rev-vdW-DF2 predicts that trigonal Hf1 O8 W2 (P-3m1, trigonal) has a computed lowest direct bandgap of 3.692 eV. PBEsol predicts that rhombohedral Au1 F6 V1 (R-3, rhombohedral) has a computed lowest direct bandgap of 0.736 eV. HSE06@PBE predicts that a sheet of Sb4S3Se3 (+2% biaxial strain in its plane) has a computed lowest direct bandgap of 1.835 eV. evGW0@r2SCAN gives C7H7NO3S (P-1) (at 6 GPa) a computed lowest direct bandgap of 4.153 eV.